* Fe-Co compound Fe₂Co [I4/mmm], (110) face, 9.9 Å thick layer: DFT-PBEsol magnetic moment 2.34 μB/atom
* K₂Mg₃SiP₄ [C2], Ag_{Mg} (site 1 of 3), site fraction 1/9: DFT-r2SCAN lattice constant a 5.825 Å, lattice constant b 13.88 Å, lattice constant c 5.978 Å, mean distance from the doped site to its 4 nearest neighbours 2.559 Å, change in volume per atom -0.404 %
* sodium bismuth hafnium oxide (NaBiHf₂O₆) [C2/m], Lu_{Hf}, site fraction 1/6: DFT-r2SCAN net spin moment of the cell 1 μB, largest spin moment on one atom 0.272 μB
* Y-Co-Ir-Pd compound Y₈Co₃IrPd₂ [Pm]: HISS density of states within about 0.4 eV of the Fermi level 0.413 states/eV per atom, energy of mixing from Y4Ir2Pd and Y4Co2Pd in the R-3m structure 2.071 meV/atom
* cobalt nickel indium antimonide (CoNi₂InSb) [P6̄m2], neutral Ni_{Sb}, periodic cell with 30 atoms: DFT-PBEsol density of states within about 0.4 eV of the Fermi level 0.938 states/eV per atom, spin polarisation near the Fermi level -18.11 %, net spin moment of the cell 4.261 μB, largest spin moment on one atom 0.855 μB
* platinum vanadium sulfide (PtV₂S₆), 2D sheet: DFT-r2SCAN density of states within about 0.4 eV of the Fermi level 0.204 states/eV per atom
* Sc-Ru-Ga compound Sc₅Ru₄Ga [P4/mmm], neutral V_{Ru} (site 2 of 2), periodic cell with 40 atoms: r2SCAN+rVV10 density of states within about 0.4 eV of the Fermi level 0.602 states/eV per atom
* Mo2STe3 [Pmn21]: SCAN+rVV10 volume 23.6 Å³/atom
* Nb-Pt-Rh compound Nb₂PtRh₅ [Fmm2], near pair: DFT-HSE06 (remark: doubtful: it includes the strain energy of another functional's geometry) interaction energy of the pair (negative for attraction) 0.166 eV
* AgTaSeS₂ [Cmcm]: DFT (LDA) (remark: doubtful: it includes the strain energy of another functional's geometry) formation energy -0.76 eV/atom
* Nb2VAu2 [I4/mmm], (001) surface, 15.2 Å film: DFT-HSE06 (remark: doubtful: it includes the strain energy of another functional's geometry) surface energy 1.52 J/m2
* A15 Nb₃Te: PBEsol+DMFT largest lasting moment of a d shell in the paramagnet 0.048 μB, largest instantaneous moment of a d shell 1.737 μB